Simulation summary

| Compound | Space group | System | Functional | Remark | Result |
|---|---|---|---|---|---|
| TaGeC2 | P63mc, #186 | - | LDA | - | bulk modulus 188 GPa |
| LiBaH3 | Pm-3m | - | PET-MAD-S 1.6 (machine-learned potential) | - | formation energy -0.61 eV per atom |
| SnGeSSe | Pm | +3% biaxial strain in the (001) plane | r²SCAN+rVV10 | - | energy relative to the unstrained cell 10.67 meV/atom; mean in-plane stress, positive in tension 2.162 GPa |
| RuRh | C2, #5 | - | GGA-PBEsol | - | density of states within about 0.2 eV of the Fermi level 0.945 states/eV per atom |
| ordered Na2Al0.75In0.25Pb | P-6m2, #187 | - | GGA-PBE | - | volume 29.6 Å³ per atom |
| ordered Ge0.75Si0.25 | P-4m2, #115 | +1% uniaxial strain along [001] | GGA-PBEsol | - | lowest optical phonon at the zone centre (negative if imaginary) 82.00 cm⁻¹ |
| TiAl3O6 | R3, #146 | on the lattice of YAl3O6 | r²SCAN | - | density of states within about 0.2 eV of the Fermi level 0.441 states/eV per atom; spin polarisation near the Fermi level 100 %; largest spin moment on one atom 0.914 μB |
| Bi4O4TeSe | Cmmm | -1% uniaxial strain along [010] | GGA-PBEsol | doubtful: the gap is so narrow that the bands may be crossed or inverted | computed band gap 0.05 eV |
| ordered Mo0.75W0.25Si2 | Immm, #71 | +1% biaxial strain in the (010) plane | CHGNet 0.3.0 (machine-learned potential) | - | volume 13.7 Å³ per atom |
| Ta2NbC3 | P-3m1, #164 | - | PET-OMat-S (machine-learned potential) | without LO-TO splitting | highest zone-center phonon frequency 623 cm⁻¹ |
| AgGaSiO4 | I212121, #24 | at 3 GPa | GGA-PBEsol | - | mean electron effective mass 0.36 electron masses |
| ordered GaSe0.75S0.25 | P3m1, #156 | -4.5% biaxial strain in the (0001) plane | r²SCAN+D3(BJ) | - | strain normal to the (0001) plane 2.315 % |
| PbAl2ZrO6 | I-42m | - | mBJ | - | mean electron effective mass 1.15 electron masses |
| WP2 | C2/m | - | r²SCAN+SOC | - | density of states within about 0.2 eV of the Fermi level 0.265 states/eV per atom |
| MgZnO2 | R-3m | - | SevenNet-l3i5 (machine-learned potential) | - | elastic Debye temperature 558.7 K |
| CaAl2HfO6 | Imm2, #44 | +2.4% uniaxial strain along [100], other dimensions held | LDA | - | hole mass (harmonic mean over directions) 1.232 m_e |